Calculated properties

compound; space group; theory; total magnetic moment per atom [μB/atom]
Sn₃Co₄YSb₉; No. 146; r2SCAN+rVV10; 0.0
Ni₂Fe₂Ta₃Mg₂Sr₂Sb₅S₂; No. 119; r²SCAN; 0.0